Simulation summary

We ran HISS on the In2GeTe (110) surface (I-42d) (4.5-Å-thick slab) and found that its electron affinity is 3.54 eV.